First-principles data

## α-Sr2V2O7
r2SCAN meta-GGA results
specific heat at constant volume at 298 K: 0.530 kJ/(kg K)

## CaFe2O4-type BaGd2O4
r2SCAN meta-GGA results
specific heat at constant volume at 298 K: 0.293 kJ/(kg K)

## LaYO2Se in No. 11
r2SCAN meta-GGA results
specific heat at constant volume at 298 K: 0.319 kJ/(kg K)

## LiPbP3O9 in No. 2
r2SCAN meta-GGA results
specific heat at constant volume at 298 K: 0.504 kJ/(kg K)

## AgCd2AlTe4 in I-42m
r2SCAN+rVV10 results
specific heat at constant volume at 298 K: 0.220 kJ/(kg K)

## CaY2Te4 in P2/m
r2SCAN+rVV10 results
specific heat at constant volume at 298 K: 0.233 kJ/(kg K)

## Ba4Sn3O10 in I4/mmm
r2SCAN meta-GGA results
specific heat at constant volume at 298 K: 0.333 kJ/(kg K)

## BaPr2ZnO5 in No. 140
r2SCAN meta-GGA results
specific heat at constant volume at 298 K: 0.341 kJ/(kg K)

## zircon-type HfSiO4
r2SCAN meta-GGA results
specific heat at constant volume at 298 K: 0.367 kJ/(kg K)

## NaBeSb in No. 194
r2SCAN meta-GGA results
specific heat at constant volume at 298 K: 0.428 kJ/(kg K)

## Cs2FeO4 in Pnma
r2SCAN+U results
specific heat at constant volume at 298 K: 0.367 kJ/(kg K)

## Bi2Hg3S2Cl8 in No. 12
r2SCAN+rVV10 results
specific heat at constant volume at 298 K: 0.260 kJ/(kg K)

## Zr3O3N2 in No. 36
r2SCAN meta-GGA results
specific heat at constant volume at 298 K: 0.430 kJ/(kg K)

## RbLaSi(CN2)4 in No. 82
r2SCAN meta-GGA results
specific heat at constant volume at 298 K: 0.583 kJ/(kg K)

## Sc2AlMoO6 in R3
r2SCAN+U results
specific heat at constant volume at 298 K: 0.595 kJ/(kg K)

## V2O3(SeO4)2 in No. 15
r2SCAN meta-GGA results
specific heat at constant volume at 298 K: 0.604 kJ/(kg K)